r2SCAN with HSE06 band edges run on c-BN(110) covered by IrO2 (remark: this method failed its lab check) finished: n-type SBH = 4.50 eV, p-type SBH = 1.28 eV